First-principles data

Au8Zn2Tl (C2/m) | HSE06 hybrid DFT | theoretical band gap: 0.00 eV
Zr2Ag2Ga3Sn (Fmmm) | r2SCAN+SOC | theoretical band gap: 0.00 eV